Compound & Space group & System & Theory & Valence band maximum below the vacuum level [eV] \\
\hline
Al3As2Sb(11-20) & P3m1 & 10.3 Å film & r2SCAN+rVV10 & 5.29 \\
BN & - & 2D sheet & vdW-DF-C09 & 6.04 \\